DFT results

| Formula | Symmetry | Case | Functional | Volume [Å^3/atom] |
|---|---|---|---|---|
| tetragonal TiFeLaSrSiN<sub>3</sub> | P4/nmm | - | DFT-r2SCAN | 15.0 |
| Cu2PdGeO5 | P2/m | - | DFT-r2SCAN | 10.6 |
| orthorhombic InGeSi | Cmcm | - | DFT-r2SCAN | 23.2 |
| orthorhombic Zn2HfGeW2O12 | Pnc2 | - | r2SCANh | 10.8 |
| monoclinic NbNi<sub>2</sub>Si | Cm | - | DFT-r2SCAN | 12.6 |
| triclinic Bi<sub>3</sub>S<sub>5</sub> | P-1 | - | r2SCAN+rVV10 | 25.2 |
| TaCr2C2P | P63/mmc | - | DFT-PBEsol | 10.5 |
| triclinic AgInO<sub>5</sub>As | P-1 | - | r2SCAN+rVV10 | 12.9 |
| Sr3Ta3Ni4 | R-3m | - | DFT-r2SCAN | 26.8 |
| monoclinic CuW | P2/m | - | DFT-r2SCAN | 13.8 |
| PrEuTiO4 | P-1 | - | r2SCAN+U | 13.8 |
| Ba3SiSe5 | I4/mcm | - | DFT-r2SCAN | 30.5 |
| monoclinic Bi<sub>2</sub>PdMg | Pm | - | r2SCAN+rVV10 | 25.3 |
| La3NiO4 | R-3m | - | DFT-r2SCAN | 16.4 |
| tetragonal Al<sub>4</sub>PtGe | I4<sub>1</sub>/amd | spin-restricted | DFT-r2SCAN | 17.8 |
| tetragonal Ti<sub>2</sub>ZrSi | P4<sub>2</sub>/n | - | DFT-r2SCAN | 18.1 |